crystal, symmetry, case, method, γ_surf [J m⁻²]
Sc2Te3, P21/m, "(010) surface, 10.1 Å film", SevenNet-l3i5 (machine-learned potential), 0.53
(1 0 0) GaB2P3 surface, Imm2, 5.1 Å slab, HSE06 hybrid DFT, 1.32
(0 1 0) BaMgSi surface, Pnma, 9.5 Å slab, GGA-PBEsol, 0.81
KCaBrI2, P21/m, "(010) surface, 9.1 Å film", GGA-PBEsol, 0.20